First-principles data

compound	space group	system	functional	enthalpy of formation [eV atom⁻¹]
La2Ir3Al	R-3m, rhombohedral	-	DFT-r2SCAN	-0.9
Sc4Ni3Ru	P4/mmm, tetragonal	-	DFT-r2SCAN	-0.5
CsAgTe2	C2/m	-	DFT-r2SCAN	-0.6
Na3ZnSb3	C2/m, monoclinic	-	r²SCAN+rVV10	-0.4
calcite-type scandium borate	-	-	DFT-HSE06	-3.2
strontium gallate	P21/c, monoclinic	-	DFT-HSE06	-2.3
Ni32B	P-43m, cubic	ISPIN = 1	DFT-r2SCAN	0.2
BiCd2VO6	Cmc21	-	DFT-r2SCAN	-1.8
wurtzite-derived zinc titanium nitride	-	-	r²SCAN+rVV10	-1.1
Cd5Te4S	R3m, rhombohedral	-	DFT-r2SCAN	-0.6
Li2Cu2ZrSe4	C2/m	-	r²SCAN+rVV10	-1.1
MgMnF5	C2/c, monoclinic	-	r²SCAN+rVV10	-3.2
Sn2Te5	C2/m	-	DFT-r2SCAN	-0.1
Ba2Cu2ZrS5	C2/m	-	DFT-r2SCAN	-1.7
In4SbAs3	P-43m	-	r²SCAN+rVV10	-0.3
LuCuO2	R-3m, rhombohedral	-	r²SCAN+rVV10	-2.6
Mg2NbN3	C2/c, monoclinic	-	DFT-r2SCAN	-1.3
BaBi4O9	Cmc21, orthorhombic	-	DFT-r2SCAN	-1.4
Ba3LaO4	C2/m, monoclinic	-	DFT-r2SCAN	-2.9